Simulation summary

r²SCAN gives tetragonal CoRuRh₂ (space group P4/mmm) a resistivity–mean free path product along the worst axis of 7.92 ×10⁻¹⁶ Ω m² and a current spin polarization of -6 %.